Computed values

According to N12, Co6CrMn2Ge3 (space group C2/m, No. 12) has a D(E) averaged from about 0.4 eV below to about 0.4 eV above EF of 0.603 states/eV per atom, a spin polarization P close to the Fermi level of 54.07 % and a highest spin moment of any atom of 2.978 μ_B. According to r²SCAN, a (101) slab of Mn2TaTi3 (space group P4/mmm, No. 123) (11.3 Å thick film) has a surface energy σ of 1.91 J/m2.